Calculated properties

h-boron nitride, pair made of a vacant N site and Be at the B position, at the measured lattice, charge -1, spin 1/2, about C2v symmetry, nucleus: N with 3 B at 1.44 to 1.45 Å, 3.35 Å from the atom with the most spin, mean of 4 alike / hybrid DFT (HSE06) / principal ¹⁴N hyperfine value (smallest in size) 1.50 MHz / principal ¹⁴N hyperfine value (middle in size) 1.52 MHz / principal ¹⁴N hyperfine value (largest in size) 2.83 MHz / core-polarization part of the isotropic ¹⁴N hyperfine coupling -0.32 MHz
beta-Si3N4 [P63/m], Tc on Si's site, charge +1, spin 1, about Cs symmetry, nucleus: N with 2 Si at 1.73 to 1.75 Å and 1 Tc at 1.88 Å, 1.88 Å from the atom with the most spin, mean of 2 alike / hybrid DFT (HSE06) / principal ¹⁴N hyperfine value (smallest in size) -2.52 MHz / principal ¹⁴N hyperfine value (middle in size) -4.40 MHz / principal ¹⁴N hyperfine value (largest in size) 5.91 MHz / core-polarization part of the isotropic ¹⁴N hyperfine coupling -3.06 MHz